First-principles data

Calculations on CuAl2PS2 (space group I-4m2) with r2SCAN+rVV10 yield a crystal density of 3.11 g/cm3 and a cohesive energy of 4.42 eV/atom.
Calculations on Cs2Al2Sb2O7 (space group P-3m1) with r2SCAN meta-GGA yield a crystal density of 4.41 g/cm3, a formation energy ΔE_cp relative to the most competing phases of -46 meV/atom and a cohesive energy of 4.90 eV/atom.